compound & system & functional & remark & result \\
\hline
single W adatom on clean MgO(100) & - & HSE06+D3(BJ)//r2SCAN+rVV10 & the same calculation in r2SCAN+rVV10 missed its lab check on metal adatoms & adsorption energy relative to the free atom (negative = bound) -1.697 eV \\
dissociative (e,2e) reaction of gas-phase InBrI leading to neutral InBr and the I⁺ ion & - & CCSD(T)//ωB97X-D3(BJ) & not checked against measurements & thermochemical threshold at 0 K 11.05 eV \\
polar orthorhombic (Pca21) Hf0.5Zr0.5O2 with Y on 12.5% of the cation sites, Ge on 6.25% of the cation sites and compensating vacancies on 3.12% of the O sites & stress-free, one quasi-random Hf13Zr13Y4Ge2O62 cell, single domain, axis 1 the long one and 3 along the polarization as counted from fluorite & r²SCAN & not checked against measurements; functionals disagree widely & 33 component of the piezoelectric stress tensor e -1.01 C/m² \\
bare amorphous InGaZnO4 & Co atom (bonded to 5 C and Co; one of 2 alike) of intact adsorbed dicobalt hexacarbonyl tert-butylacetylene, coverage 0.86 per nm² & PBEsol ΔSCF on r2SCAN+rVV10 geometries & its lab check passed, but had no case like this; one small patch, and a learned potential made the glass; its calibration, in a metal, may not carry over; less sure for a transition metal in a compound & BE(Co 2p3/2) relative to E_vac of the surface prior to adsorption (single-line experimental calibration) 786.63 eV \\
pair of neutral Li and Ni atoms in vacuum & lowest state found, impact parameter b = 0, vs. Ecm & scalar-relativistic LDA & not checked against measurements & minimum internuclear distance at a collision energy of 1000 eV 0.261 Å; minimum internuclear distance at a collision energy of 3000 eV 0.1532 Å \\
methylated a-SiO2 representing SiOCH, with surface densities of 2.8 nm⁻² for Si-CH3 and 1.4 nm⁻² for OH & inhibitor layer of chlorotrimethylsilane (bound by SiMe3Cl + H* → SiC3H9* + HCl), simulation cell cross-section 1.45 nm² & rev-vdW-DF2//r2SCAN+rVV10 & r2SCAN+rVV10 missed its lab check on layers' densities and losses; another form might fill its gaps; one patch of a glass that a learned potential made; the slab may have a lower form; this layer may not form & saturation coverage θ_sat (filled until no sites remain or further molecules gain over 0.5 eV less than the first) 0.7 molecules per nm² \\
monoclinic ZrO2 & Zr-vacancy-assisted migration of Zr-site Si, path: the lowest for long-range travel within one plane, charge -4 & r²SCAN & not checked against measurements & migration energy ΔEm 4.56 eV \\
Mn at the Ru(0001)/Ta-terminated WC-type TaN(0001) coincidence interface & lowest-energy site, one solute atom per 1.01 nm², 16:13 surface unit cell match, twist angle 13.9°, TaN strain 2.2% and 2.2% & r²SCAN & an idealized interface, with no sites tried inside the TaN & closest Mn-Ru separation at the solute atom 2.63 Å; net atomic charge of the Mn solute (Bader) 0.71 e; local magnetic moment of the Mn solute from Hirshfeld analysis 3.22 μB; manganese solute atomic volume from Voronoi analysis 13.7 Å^3 \\